Compound & Symmetry & Case & Functional & Remark & Result \\
\hline
quartz (silicon(IV) oxide) & P3$_{2}$21 & point defect B$_{\mathrm{Si}}$, net spin 2 μB at charge +1 and 1 μB at charge 0, in a metastable form at charge +1 & DD-r2SCAN & the same atoms are lower as another defect & mass-weighted displacement ΔQ between the charge states (+1/0) 4.15 amu^½ Å; largest displacement of an atom between the charge states (+1/0) 0.57 Å \\
amorphous Si2N2O with 1.7 NH2, 3.4 OH and 3.4 NH per nm² & - & reaction O-[C3H9Si]* + MoO2Cl2 → O-MoOCl2(O[C3H9Si])* at a full inhibitor layer of (dimethylamino)trimethylsilane (bound by SiMe3(NMe2) + H* → SiC3H9* + C2H7N; 2.5 per nm²), less one molecule per cell,, 1.18 nm² cell & optB88-vdW//r2SCAN+rVV10 & not checked against measurements; an unconfirmed saddle; its edge-sharing tetrahedra may be unusually reactive; one patch of a glass that a learned potential made; the slab has a lower form & transition-state energy (relative to the separated reactants) 1.05 eV; activation barrier (from the adsorbed state) 2.19 eV \\
H-terminated Si(111) (one H per surface Si atom) & - & etch step (*Si)GeH2F → *SiF + GeH2(g) (GeH2 leaving), 1.15 nm² cell & RPBE//r2SCAN+rVV10 & r2SCAN+rVV10 missed its lab check on desorption & reaction energy (to the separated products) 1.06 eV \\
the gas-phase reaction TaCl4(StBu) → TaCl4(SH) + Me2C=CH2 & - & - & ωB97M(2)//PBE0-D3(BJ) & not checked against measurements & reaction enthalpy at 298 K 76.4 kJ/mol \\